tetragonal Be₈BC₂N [P4/mmm] by r2SCAN → total magnetic moment per atom 0.00 μ_B/atom
tetragonal PtZr₂Sb₄ [I4/mmm] by r2SCAN+rVV10 → total magnetic moment per atom 0.00 μ_B/atom
tetragonal Ir₆Rh₂Cu₃PS₁₆ [I4̄2m] by HSE06 → total magnetic moment per atom 0.00 μ_B/atom
rhombohedral Zr₂CO₂ [R3̄m] by r2SCAN+rVV10 → total magnetic moment per atom 0.00 μ_B/atom
orthorhombic Pd₂IrRe₂Cr [Ima2] by r2SCAN → total magnetic moment per atom 0.00 μ_B/atom
tetragonal SnOHBr [P4̄2₁c] by r2SCAN+rVV10 → total magnetic moment per atom 0.00 μ_B/atom
rhombohedral VTi₂NaN₄ [R3̄m] by PBEsol → total magnetic moment per atom 0.00 μ_B/atom
1T-SiTe₂ [P3̄m1] by r2SCAN+D4 → total magnetic moment per atom 0.00 μ_B/atom
PbGeF6 [R-3] by r2SCAN → total magnetic moment per atom 0.00 μ_B/atom
Y2Zn2TaN5 [C2] by r2SCAN+rVV10 → total magnetic moment per atom 0.00 μ_B/atom
hexagonal ZrMnGeN₃ [P6₃mc] by r2SCAN → total magnetic moment per atom 0.00 μ_B/atom
tetragonal Nb₁₅CrO₁₃ [P4/mmm] by r2SCAN (remark: the magnetic order is undecided) → total magnetic moment per atom 0.10 μ_B/atom